Calculated properties

| formula | space group | case | functional | result | measured |
|---|---|---|---|---|---|
| Ti4TaN5 | P-6m2 | - | r²SCAN | crystallographic density Dx 7.53 g cm⁻³; energy above the convex hull of competing phases 36 meV per atom; cohesive energy Ec 6.85 eV per atom; D(EF) 0.31 per eV per atom | - |
| K2Li4UO6 | P-3m1 | - | r²SCAN | crystallographic density Dx 4.14 g cm⁻³; energy above the convex hull of competing phases 155 meV per atom; cohesive energy Ec 4.66 eV per atom | - |
| SiNH | Pca21, No. 29 | - | r²SCAN | crystallographic density Dx 2.01 g cm⁻³; energy above the convex hull of competing phases 7 meV per atom; cohesive energy Ec 4.67 eV per atom | - |
| K2Po | Fm-3m, No. 225 | - | r2SCAN+rVV10 | crystallographic density Dx 3.34 g cm⁻³; energy above the convex hull of competing phases 5 meV per atom; cohesive energy Ec 2.49 eV per atom | - |
| Ta2ReSeS5 | Cm, No. 8 | - | r2SCAN+rVV10 | crystallographic density Dx 7.60 g cm⁻³; cohesive energy Ec 5.79 eV per atom; D(EF) 0.36 per eV per atom | - |
| cubic perovskite BaMoO3 | Pm-3m | - | r²SCAN | crystallographic density Dx 7.01 g cm⁻³; energy above the convex hull of competing phases -24 meV per atom; cohesive energy Ec 5.88 eV per atom; D(EF) 0.31 per eV per atom | density 7.079 g/cm³ (perovskite type, X-ray cell volume) |
| LiSnCl3 | R3c | - | rev-vdW-DF2 | crystallographic density Dx 3.17 g cm⁻³ | - |
| Ba5Al9 | R-3m, No. 166 | - | r²SCAN | crystallographic density Dx 3.94 g cm⁻³; energy above the convex hull of competing phases 21 meV per atom; cohesive energy Ec 3.31 eV per atom; D(EF) 0.34 per eV per atom | - |
| EuCO3 | Pmmn, No. 59 | - | r2SCAN+rVV10 | crystallographic density Dx 6.27 g cm⁻³; energy above the convex hull of competing phases 71 meV per atom; cohesive energy Ec 6.10 eV per atom | - |
| K2CrF6 | P-3m1, No. 164 | - | r2SCAN+rVV10 | crystallographic density Dx 3.33 g cm⁻³; energy above the convex hull of competing phases -60 meV per atom; cohesive energy Ec 4.28 eV per atom | - |
| florenskyite (TiFeP) | - | - | GGA-PBE | crystallographic density Dx 6.08 g cm⁻³; energy above the convex hull of competing phases -103 meV per atom; cohesive energy Ec 5.64 eV per atom; D(EF) 0.91 per eV per atom | - |
| BaTiTeO6 | P-31c | no spin | GGA-PBE | crystallographic density Dx 4.85 g cm⁻³; cohesive energy Ec 5.38 eV per atom | - |
| α-Gd2S3 | - | - | r²SCAN | crystallographic density Dx 6.12 g cm⁻³; energy above the convex hull of competing phases -39 meV per atom; cohesive energy Ec 5.74 eV per atom | density 6.16 g/cm³ (type A) |
| Mn2CrSbO6 | P21/c | - | r2SCAN+U | crystallographic density Dx 5.92 g cm⁻³; energy above the convex hull of competing phases 25 meV per atom | - |
| Na3BiO3 | R3m | - | GGA-PBE | crystallographic density Dx 4.59 g cm⁻³; energy above the convex hull of competing phases 83 meV per atom; cohesive energy Ec 3.50 eV per atom | - |
| ScTeCl | P63mc | - | GGA-PBE | crystallographic density Dx 3.52 g cm⁻³; energy above the convex hull of competing phases 79 meV per atom; cohesive energy Ec 4.23 eV per atom | - |
| ReP2O7 | R-3, No. 148 | - | r²SCAN | crystallographic density Dx 4.37 g cm⁻³; energy above the convex hull of competing phases 5 meV per atom; cohesive energy Ec 5.49 eV per atom | - |
| NaErO2 | C2/c, No. 15 | - | GGA-PBE | crystallographic density Dx 6.80 g cm⁻³; energy above the convex hull of competing phases -115 meV per atom | - |
| EuI2 | Pnma | - | r2SCAN+rVV10 | crystallographic density Dx 5.53 g cm⁻³; energy above the convex hull of competing phases -255 meV per atom; cohesive energy Ec 3.62 eV per atom | EuI2 (monoclinic, P21/c): density 5.5 g/cm³ (298 K) |
| Hf4Ni4Ir3Pt5 | Cmmm | - | r²SCAN | crystallographic density Dx 17.56 g cm⁻³; energy above the convex hull of competing phases 28 meV per atom; cohesive energy Ec 6.72 eV per atom; D(EF) 0.46 per eV per atom | - |
| LaFe4B4 | P42/n | - | GGA-PBE | crystallographic density Dx 7.00 g cm⁻³; energy above the convex hull of competing phases -43 meV per atom; cohesive energy Ec 5.85 eV per atom; D(EF) 0.80 per eV per atom | - |
| BaSiF6 | F-43m, No. 216 | - | GGA-PBE | crystallographic density Dx 3.51 g cm⁻³; energy above the convex hull of competing phases 21 meV per atom; cohesive energy Ec 5.17 eV per atom | BaSiF6 (R-3m): density 4.29 g/cm³ (294 K) |
| RbNaBe2F6 | P-1 | - | r²SCAN | crystallographic density Dx 2.78 g cm⁻³; cohesive energy Ec 4.80 eV per atom | - |
| TlCu2O4 | C2/c, No. 15 | - | r²SCAN | crystallographic density Dx 8.58 g cm⁻³; energy above the convex hull of competing phases -22 meV per atom; cohesive energy Ec 3.78 eV per atom | - |
| K4RhO4 | I4/m, No. 87 | - | r²SCAN | crystallographic density Dx 3.28 g cm⁻³; energy above the convex hull of competing phases -80 meV per atom; cohesive energy Ec 3.57 eV per atom | - |
| CoRh2Zn | P4/mmm, No. 123 | - | r²SCAN | crystallographic density Dx 10.41 g cm⁻³; energy above the convex hull of competing phases -4 meV per atom; cohesive energy Ec 4.50 eV per atom; D(EF) 0.44 per eV per atom | - |
| MnSn4Te5 | Pmn21, No. 31 | - | r²SCAN | crystallographic density Dx 5.86 g cm⁻³; energy above the convex hull of competing phases 10 meV per atom; cohesive energy Ec 3.08 eV per atom | - |
| SrSiF6 | R-3, No. 148 | - | r²SCAN | crystallographic density Dx 4.11 g cm⁻³; energy above the convex hull of competing phases -106 meV per atom; cohesive energy Ec 5.28 eV per atom | - |
| CuAlP2Se6 | R3, No. 146 | - | r2SCAN+rVV10 | crystallographic density Dx 4.51 g cm⁻³; cohesive energy Ec 3.48 eV per atom | - |
| Mn3CoSb2Te2 | P2/m, No. 10 | - | r2SCAN+rVV10 | crystallographic density Dx 7.11 g cm⁻³; energy above the convex hull of competing phases 144 meV per atom; cohesive energy Ec 3.48 eV per atom; D(EF) 0.34 per eV per atom | - |
| ZnGe2P2 | P1, No. 1 | - | r²SCAN | crystallographic density Dx 4.42 g cm⁻³; energy above the convex hull of competing phases 22 meV per atom; cohesive energy Ec 3.41 eV per atom | - |
| TlAgS | Pnma | - | r²SCAN | crystallographic density Dx 7.84 g cm⁻³; cohesive energy Ec 2.92 eV per atom | - |